C₄H₃NO₄S₄ (P2₁/c, no. 14) by r²SCAN+rVV10 => me* along a 1.1 m0, effective mass of electrons along the ab-plane normal 13 m0
CaAgVO₄ (Pnma, no. 62) by DFT (r2SCAN) => me* along a 1.3 m0, me* along b 1.6 m0, electron effective mass along [001] 2.9 m0
Na₂NiCl₂F₂ (C2/m, no. 12) by r²SCAN+U => me* along b 1.7 m0, electron effective mass along [001] 10 m0
LaTiO2N (P1) by DFT (r2SCAN) => electron effective mass m* along a direction tilted 15° from the reciprocal axis b* 0.65 m0, effective mass mn* for electrons 15° away from the a axis 0.72 m0